Computed values

When the (100) surface of Si5C2Ge3 in I-4m2 (7.1 Å film) is calculated with GGA-PBE, the work function is 4.56 eV. When LiGe in I4₁/amd is calculated with r²SCAN, the density of states within about 0.4 eV of the Fermi level is 0.203 states/eV per atom. We ran r²SCAN on In₃GaSe₃S₃ in P1 (remark: doubtful: it includes the strain energy of another functional's geometry) and found that its energy of mixing from In3GaS6 and In3GaSe6 in the R3 structure is 7.684 meV/atom. We ran GGA-PBE on the (10-11) surface of trigonal Te in P3121 (9.5 Å film) and found that its electron affinity is 4.38 eV. Measurements on Te (P3121) find an electron affinity of 4.44 eV (298 K). When SnGe in P3m1 is calculated with r²SCAN, the density of states within about 0.4 eV of the Fermi level is 0.116 states/eV per atom. When Ge₇Si₃ in P1 is calculated with PBE0, the calculated widest gap near the Fermi level is 1.611 eV and the calculated gap between filled and empty levels is 1.611 eV. We ran r²SCAN on In₃AlGa₄As₈ in Pm and found that its calculated band gap is 0.85 eV. When an As substitutional on Te (site 1 of 2) in Cu₂CdGeTe₄ in C2 (under +0.75% of biaxial strain in the (110) plane, 1 in 20) is calculated with GGA-PBE (remark: doubtful), the substitution energy is 0.68 eV. We ran PET-OMat-S (machine-learned potential) on marcasite-type FeSe₂(010) surface (14.5 Å film) and found that its surface energy is 0.82 J/m². We ran r²SCAN+D3(BJ) on a neutral Mg-on-Cd antisite in Mg3Cd in P63/mmc (24-atom cell) and found that its density of states within about 0.4 eV of the Fermi level is 0.310 states/eV per atom. We ran rev-vdW-DF2 on a neutral lattice vacancy in Pt (27-atom cell) and found that its density of states within about 0.4 eV of the Fermi level is 1.383 states/eV per atom. We ran EAM (force field) on Fe₃Co₂Pt in P2/m and found that its bulk modulus is 219 GPa.